Computed values

DD-r²SCAN run on gallium antimonide, antimony vacancy, net spin 0 μB at charge +1 and 1 μB at charge 0 (remark: one charge is never the lowest (negative U); the carrier changes its orbital on the way; one vibration describes it poorly; such barriers missed their lab check, and real ones can be far lower) finished: Marcus barrier for electron capture in charge state +1 = 0.00 eV, classical thermal barrier for hole capture from the 1D configuration-coordinate model, starting charge state 0 = 0.00 eV, Marcus barrier for hole capture in charge state 0 = 0.00 eV
r²SCAN run on TiSi2 [Fddd], C54 structure, axes b < a < c, in uniaxial strain normal to (010), lateral lattice held finished: Ti-Si bond length (most elongated bond of this type) under a tensile strain of 0% = 2.740 Å, Ti-Si bond length (most elongated bond of this type) under a tensile strain of 1.2% = 2.766 Å, Ti-Si bond length (most elongated bond of this type) under a tensile strain of 3% = 2.805 Å, Ti-Si bond length (most elongated bond of this type) under a tensile strain of 6% = 2.871 Å, Ti-Si bond length (most elongated bond of this type) under a tensile strain of 9% = 2.937 Å, Ti-Si bond length (most elongated bond of this type) under a tensile strain of 12% = 3.004 Å
r²SCAN run on TaSi2 [P6222], Sb migration by the interstitial mechanism finished: Sb magnetic moment in the lowest-energy configuration = 0 Bohr magnetons, relaxation volume in the lowest-energy state = 26.9 Å3, shortest Sb-Si distance in the lowest-energy state = 2.69 Å, shortest Sb-Ta distance in the lowest-energy state = 2.69 Å
PBEsol run on nickel monoaluminide [#221], randomly distributed substitutional Cl on Ni sites, 2.8 per 100 lattice sites, or 6% of the Ni sites finished: smallest nearest-neighbour separation between chlorine atoms = 2.72 Å, d_min(Cl–Ni) = 2.37 Å, d_min(Cl–Al) = 2.34 Å, smallest nearest-neighbour separation between nickel atoms = 2.72 Å, d_min(Ni–Al) = 2.34 Å, smallest nearest-neighbour separation between aluminum atoms = 2.72 Å
r²SCAN+rVV10 run on amorphous MgAl2O4, reaction Mg-O + HF → Mg-F + H-O of one molecule with one Mg-O bond, at one 2.12 Å bond picked for a low product, with the attacked Mg bonded to 5 O, and the leaving O to 1 Al and 3 Mg at angles of 83°, 88° and 128° to the bond (remark: this method missed its lab check on reaction energies; a learned potential made the glass; other bonds change too; the search is unsure in glasses with a metal; the molecule falls apart with no barrier; the attacked bond doesn't fully break; includes a lasting rearrangement of the glass) finished: energy of the product minus that of the free molecule plus the empty glass = -1.93 eV
r²SCAN run on beta-Ga2O3 [C2/m], In on Ga's site next to Si on Ga's site, charge +1, at a 6-fold site of Ga and a 4-fold site of Ga, C1 symmetry, atom: the defect's Si, with 4 O as neighbours finished: Einstein frequency along the stiffest axis (all other atoms fixed) = 659 cm⁻¹, Einstein-oscillator wavenumber ν̃_E for one atom vibrating along its second-stiffest axis in an otherwise rigid lattice = 648 cm⁻¹, Einstein wavenumber along the softest principal axis (all other atoms fixed) = 600 cm⁻¹
r²SCAN with semicore states run on amorphous oxide of In and Zn in the atomic ratio 1:3, O atom (bonded to 1 In and 3 Zn at 1.96 to 2.14 Å), defect-free, quenched sample 7 (remark: such values missed their lab check; a learned potential made the glass) finished: ¹⁷O NMR quadrupolar coupling parameter C_Q = 1.75 MHz
HSE06-D3//r²SCAN+rVV10 run on RuCp2 adsorbed on GaN(10-10), with one NH2 on each top Ga and one H on each top N, coverage 1.01 per nm², intact (remark: not checked against measurements) finished: adsorption energy (negative if bound) = -0.66 eV